First-principles data

Within r2SCAN+rVV10, BaCu2Bi2 in I4/mmm is found to have a magnetic moment of 0.0 μB per atom.